DFT results

## Sr2PdGa3Al4 in P-4m2
DFT-r2SCAN results
mean Bader basin volume (Sr): 19.0 Å³
mean Bader basin volume (Pd): 28.1 Å³
mean Bader basin volume (Ga): 29.0 Å³
mean Bader basin volume (Al): 13.6 Å³

## MoTaSb in #129
r2SCAN+rVV10 results
electrons per atom (filled shells, Sb 5p): 3.2
band centre from the Fermi level (filled shells, Sb 5p): -3.41 eV

## ZrInCoS3 in #63
r2SCAN shifted to the HSE06 gap results
refractive index at 589 nm (along a): 3.87
refractive index at 589 nm (along b): 3.80
refractive index at 589 nm (along c): 4.09

## RhSrSb in #62
DFT-r2SCAN results
unscreened plasma energy of free electrons: 3.31 eV
least unscreened plasma energy over polarisations: 2.81 eV
lowest plasmon: 13.07 eV
plasmonic quality −ε1/ε2 at 633 nm: 0.04
sunlight absorbed by an opaque piece: 49 %
daylight through a 10 nm film: 52 %

## BeNi3Ce2Si4 in #115
DFT-HSE06 results
theoretical band gap: 0.00 eV

## La5BaP6 in #12
r2SCAN+rVV10 results
permittivity at 633 nm (ε1): 5.6
permittivity at 633 nm (ε2): 6.0

## C4H5CdN3O6 in P21/c
DFT-HSE06 results
theoretical band gap: 5.25 eV

## Al3ZnCa in #119
DFT-r2SCAN results
mean Bader basin volume (Ca): 14.8 Å³
mean Bader basin volume (Zn): 22.4 Å³
mean Bader basin volume (Al): 20.0 Å³